When Mg2 Rh5 Si2 Zn1 (P4/mbm) is calculated with r²SCAN, the unscreened plasma energy of free electrons is 2.94 eV, the least unscreened plasma energy over polarisations is 2.25 eV, the lowest plasmon is 19.38 eV, the plasmonic quality −ε1/ε2 at 633 nm is 0.05, the sunlight absorbed by an opaque piece is 44 % and the daylight through a 10 nm film is 29 %.

When ScNbP (Pnma) is calculated with r²SCAN, the unscreened plasma energy of free electrons is 2.90 eV, the least unscreened plasma energy over polarisations is 2.25 eV, the lowest plasmon is 18.85 eV, the sunlight absorbed by an opaque piece is 48 %, the daylight through a 10 nm film is 23 % and the width of hyperbolic range is 0.00 eV.

When Ga3 Sr1 Zn2 (P6/mmm) is calculated with r²SCAN, the unscreened plasma energy of free electrons is 7.33 eV, the least unscreened plasma energy over polarisations is 7.28 eV, the lowest plasmon is 12.60 eV, the plasmonic quality −ε1/ε2 at 633 nm is 0.45, the sunlight absorbed by an opaque piece is 26 % and the daylight through a 10 nm film is 18 %.

We ran r²SCAN on Al2 Pd3 Sr1 (P6/mmm) and found that its unscreened plasma energy of free electrons is 5.04 eV, its least unscreened plasma energy over polarisations is 2.46 eV, its lowest plasmon is 11.92 eV, its plasmonic quality −ε1/ε2 at 633 nm is 1.3, its sunlight absorbed by an opaque piece is 33 % and its daylight through a 10 nm film is 41 %.

We ran r²SCAN on In4 La1 Pd1 (Cmcm) and found that its unscreened plasma energy of free electrons is 4.15 eV, its least unscreened plasma energy over polarisations is 3.41 eV, its lowest plasmon is 11.96 eV, its plasmonic quality −ε1/ε2 at 633 nm is 0.46, its sunlight absorbed by an opaque piece is 34 % and its daylight through a 10 nm film is 22 %.

We ran r²SCAN on Ni2Pd2SnSi (P4mm) and found that its unscreened plasma energy of free electrons is 3.35 eV, its least unscreened plasma energy over polarisations is 3.26 eV, its lowest plasmon is 16.74 eV, its plasmonic quality −ε1/ε2 at 633 nm is 0.12, its sunlight absorbed by an opaque piece is 43 % and its daylight through a 10 nm film is 25 %.

We ran r²SCAN on Pd4 Se1 (P-421c) and found that its unscreened plasma energy of free electrons is 2.62 eV, its least unscreened plasma energy over polarisations is 2.31 eV, its plasmonic quality −ε1/ε2 at 633 nm is 0.09, its sunlight absorbed by an opaque piece is 44 %, its daylight through a 10 nm film is 30 % and its width of hyperbolic range is 0.00 eV.

We ran r²SCAN on Mg4 Ni1 Rh1 (I422) and found that its unscreened plasma energy of free electrons is 5.66 eV, its least unscreened plasma energy over polarisations is 4.50 eV, its lowest plasmon is 9.37 eV, its plasmonic quality −ε1/ε2 at 633 nm is 0.33, its sunlight absorbed by an opaque piece is 37 % and its daylight through a 10 nm film is 33 %.

We ran r²SCAN on BaMg3Pd2 (Cmcm) and found that its unscreened plasma energy of free electrons is 3.12 eV, its least unscreened plasma energy over polarisations is 2.91 eV, its lowest plasmon is 8.17 eV, its plasmonic quality −ε1/ε2 at 633 nm is 1.1, its sunlight absorbed by an opaque piece is 32 % and its daylight through a 10 nm film is 44 %.

When Au2 In2 Pd1 (R-3m) is calculated with r²SCAN, the unscreened plasma energy of free electrons is 8.03 eV, the least unscreened plasma energy over polarisations is 7.12 eV, the lowest plasmon is 11.20 eV, the plasmonic quality −ε1/ε2 at 633 nm is 0.43, the sunlight absorbed by an opaque piece is 29 % and the daylight through a 10 nm film is 26 %.

We ran r²SCAN on Mo1 N2 Ti1 (P4/mmm) and found that its unscreened plasma energy of free electrons is 6.18 eV, its least unscreened plasma energy over polarisations is 6.03 eV, its lowest plasmon is 12.61 eV, its plasmonic quality −ε1/ε2 at 633 nm is 1.3, its sunlight absorbed by an opaque piece is 25 % and its daylight through a 10 nm film is 32 %.

When CuIn (Cmcm) is calculated with r²SCAN, the unscreened plasma energy of free electrons is 8.60 eV, the least unscreened plasma energy over polarisations is 8.10 eV, the lowest plasmon is 11.74 eV, the plasmonic quality −ε1/ε2 at 633 nm is 0.63, the sunlight absorbed by an opaque piece is 19 % and the daylight through a 10 nm film is 18 %.